Computed values

TaMoIr2 (space group P4/mmm) | r2SCAN | unscreened Drude plasma frequency ħω_p: 7.45 eV | first (lowest) plasmon energy: 13.95 eV | solar absorptance of an opaque sample: 37 % | luminous transmittance T_lum for a 10 nm thin film: 16 % | spectral width of the hyperbolic regime: 0.00 eV | average interband ε₂ between 800 and 2500 nm: 22
tetragonal Ba₂SrMg (space group P4mm, No. 99) | r2SCAN | ε_2 at 3 eV excluding the intraband (Drude) term: 4.3 | ε_2 at 5 eV excluding the intraband (Drude) term: 1.5